Simulation summary

* clean W(110) surface, MoCl5 adsorbed on a full inhibitor layer of FC6H4NH2 (bound by FC6H4NH2 → C6H5NF* + ½ H2; 2.7 per nm²), less one molecule per cell,, 1.48 nm² cell, gas at 10 Pa: transition-state theory on rev-vdW-DF2//r2SCAN+rVV10 (remark: not checked against measurements; with estimated vibrations) log10 of the equilibrium fractional coverage by the intact molecule at 400 °C, ignoring reactions 0.0
* amorphous WO3 with an OH density of 4.1 nm⁻², as a model of native W oxide, tricarbonyl(1,3-cyclohexadiene)ruthenium adsorbed, 1.46 nm² cell, gas at 10 Pa: transition-state theory on r2SCAN+rVV10 (remark: not checked against measurements; one patch of a glass that a learned potential made) log10 of the equilibrium fractional coverage by the intact molecule at 250 °C, ignoring reactions -7.1